Simulation summary

- Cd$_{2}$Al$_{3}$InO$_{8}$ (#166): TPSS (remark: doubtful: it includes the strain energy of another functional's geometry) mixing energy relative to CdIn$_{2}$O$_{4}$ and CdAl$_{2}$O$_{4}$ in the Fd$\bar{3}$m structure 18.11 meV/atom